crystal  symmetry  system  method  density of states within about 0.2 eV of the Fermi level [states/eV per atom]  largest spin moment on one atom [μB]
FeSi2 (111) surface  Fm-3m, cubic  thickness t = 9.3 Å  RPBE  0.716  0.000